Computed values

Formula; Space group; Method; Result
Ti5TaCo6; Immm, No. 71; r2SCAN; "mean Ti Bader volume 9.9 Å^3; mean Ta Bader volume 15.1 Å^3; mean Co Bader volume 16.3 Å^3"
Ca2NiIr3Ge4; P-4m2, No. 115; r2SCAN; "mean Ca Bader volume 13.1 Å^3; mean Ni Bader volume 14.6 Å^3; mean Ir Bader volume 24.1 Å^3; mean Ge Bader volume 15.9 Å^3"
Bi2MgPdO6; P21/c, No. 14; r2SCAN; "mean Bi Bader volume 17.1 Å^3; mean Mg Bader volume 4.7 Å^3; mean Pd Bader volume 10.7 Å^3; mean O Bader volume 12.4 Å^3"
Ta3Rh2Ir; P4/mmm, No. 123; r2SCAN; "mean Ta Bader volume 13.5 Å^3; mean Rh Bader volume 17.5 Å^3; mean Ir Bader volume 18.8 Å^3"
Cs4Ag2SbP; Amm2, No. 38; r²SCAN+rVV10; "mean Cs Bader volume 38.8 Å^3; mean Ag Bader volume 30.5 Å^3; mean Sb Bader volume 47.0 Å^3; mean P Bader volume 36.4 Å^3"
PuRhGa; P-62m, No. 189; r2SCAN; "mean Pu Bader volume 20.1 Å^3; mean Rh Bader volume 20.7 Å^3; mean Ga Bader volume 16.2 Å^3"
Ge(PO4)(OH); P21/c, No. 14; r2SCAN; "mean Ge Bader volume 5.8 Å^3; mean H Bader volume 1.5 Å^3; mean P Bader volume 2.7 Å^3; mean O Bader volume 13.3 Å^3"
Cu10Sb3; P63/m; r2SCAN; "mean Cu Bader volume 12.3 Å^3; mean Sb Bader volume 20.6 Å^3"
Sr3Nb2O8; R-3m; r2SCAN; "mean Sr Bader volume 17.2 Å^3; mean Nb Bader volume 11.1 Å^3; mean O Bader volume 16.2 Å^3"
Ba2NdSbO6; R-3, No. 148; r2SCAN; "mean Ba Bader volume 23.6 Å^3; mean Nd Bader volume 15.7 Å^3; mean Sb Bader volume 8.8 Å^3; mean O Bader volume 14.4 Å^3"
C6H6F4N2O3; P21, No. 4; r²SCAN+rVV10; "mean C Bader volume 6.4 Å^3; mean H Bader volume 4.1 Å^3; mean O Bader volume 16.0 Å^3; mean N Bader volume 13.3 Å^3; mean F Bader volume 15.5 Å^3"
Mg4Hf; I4/mmm; r2SCAN; "mean Mg Bader volume 17.2 Å^3; mean Hf Bader volume 40.9 Å^3"